DFT results

Q: What does RPBE give for a Pd_Sc center in L12 Al3Sc (remark: not checked against measurements)?
A: The relaxation volume is -0.7 Å³, the lowest (most negative or least positive) strain derivative of the formation energy among defect orientations, (001) biaxial tension is -9 meV/%, the biaxial strain coefficient of the defect formation energy ((001) plane, tensile positive), highest value over all orientations is 34 meV/%, the strain derivative of the defect formation energy for uniaxial stress along [100] (tensile strain positive), minimum over defect orientations is -22 meV/% and the maximum ∂E_form/∂ε over orientations, uniaxial tension along [100] with lateral relaxation is 14 meV/%.

Q: What does r²SCAN give for a free-standing 1.05 nm thick (110) film of RhAl in Pm-3m (5 atomic layers, with 8 O atoms/nm² adsorbed in an ordered layer on the top face)?
A: The adsorbate height h_O measured from the film's topmost atom is 0.87 angstrom, the shortest O(ads)–Al interatomic distance is 1.77 angstrom and the shortest O(ads)–Rh interatomic distance is 2.21 angstrom.

Task: estimate the r²SCAN result for an In atom (bonded to 6 O at 2.07 to 2.34 Å) in amorphous In-Zn oxide (In:Zn = 5:1) (defect-free, quenched sample 2) (remark: such values missed their lab check, which had only other elements; a learned potential made the glass).
Answer: ¹¹⁵In quadrupolar coupling constant C_Q 244 MHz and asymmetry ηQ of the quadrupole coupling tensor 0.52

Task: estimate the LAK on r²SCAN geometries result for an O atom (bonded to 3 In at 2.08 to 2.13 Å) in In-Ga-O in the amorphous phase (In:Ga at. ratio 3:1) (defect-free quenched configuration #2) (remark: such values missed their lab check; a learned potential made the glass).
Answer: ¹⁷O quadrupolar coupling constant C_Q 4.57 MHz

Task: estimate the HSE06 on r²SCAN geometries result for an H atom (neighbours Zn at 1.60 Å (which has 3 O), Zn at 1.82 Å (4 O); nearest O at 2.67 and 2.81 Å) at an O vacancy holding one H (charge +1; as H on metal; the missing O was bonded to 2 In and 2 Zn; nearest metals Zn at 1.8 Å, Zn at 2.3 Å, In at 2.5 Å, In at 2.6 Å and Zn at 2.8 Å) in amorphous In-Zn oxide (In:Zn = 1:3) (remark: such values missed their lab check, which had only other elements; a learned potential made the glass).
Answer: ²H quadrupole coupling C_Q (eQV_zz/h) 0.046 MHz and asymmetry ηQ of the quadrupole coupling tensor 0.82

Task: estimate the r²SCAN-D4//ωB97X-D3(BJ) result for gaseous Os(OH)3 (name: trihydroxoosmium) (remark: not checked against measurements).
Answer: vertical IE 7.86 eV, first adiabatic ionization energy 7.64 eV and E(neutral) − E(anion) with both at the neutral equilibrium geometry 0.82 eV

Task: estimate the RPBE on r²SCAN+rVV10 geometries result for a single Ru adatom on free-standing pristine monolayer 1H-MoS2 under 4% biaxial tensile strain (remark: the same calculation in r2SCAN+rVV10 missed its lab check).
Answer: E_ads at the most favorable site, referenced to the isolated atom, positive for binding 2.45 eV and energy at the penetration transition state, referenced to the free atom -1.13 eV

Task: estimate the optB88-vdW//r²SCAN+rVV10 result for the reaction O-H* + HfCp2Cl2 → O-Hf(C5H5)2Cl* + HCl (HfCp2Cl2 = dichlorobis(cyclopentadienyl)hafnium) on methylated amorphous SiO2 (a model of SiOCH), with 2.8 Si-CH3 and 1.4 OH per nm² (1.45 nm² cell) (remark: r2SCAN+rVV10 missed its lab check on barriers; one patch of a glass that a learned potential made; the slab may have a lower form).
Answer: energy barrier with respect to the adsorbed state 0.66 eV and transition-state level, with the zero of energy at the separated reactants -0.41 eV

Q: What does ωB97X-D3(BJ) give for gaseous Co(acac)⁻ (quartet, anion of: (acetylacetonato)cobalt)?
A: The ZPE correction is 3.040 eV.

Q: What does ωB97M-V//PBE0-D3(BJ) give for the gas-phase reaction MoCl5(NH3) → MoCl5 + NH3 (remark: this method missed its lab check)?
A: The bond dissociation energy at 298 K (as an enthalpy) is 103.8 kJ/mol, the reaction free energy at 298 K and 1 bar is 59 kJ/mol, the reaction free energy at 500 K and 1 bar is 28 kJ/mol and the reaction free energy at 700 K and 1 bar is -4 kJ/mol.

Q: What does DD-RSH-CAM give for vanadium (V, which isn't a vacancy) on Ti's site in rutile TiO2 in P42/mnm (remark: a charge may not be stable; this method missed its lab check)?
A: The most positive stable charge state is 1 e and the lowest stable charge state q is -3 e.

Q: What does r²SCAN on r²SCAN+rVV10 geometries give for the reaction P-O + HCl → P-Cl + H-O of one molecule with one P-O bond in phosphosilicate glass with one P to eight Si (modelled as Si32P4O74) (at one 1.58 Å bond picked for a low product, with the attacked P bonded to 4 O, and the leaving O to 1 P and 1 Si at an angle of 143° to the bond) (remark: not checked against measurements; the glass is a bond-switching model)?
A: The energy of the pre-reaction complex relative to the gas-phase molecule and the bare glass is 0.13 eV.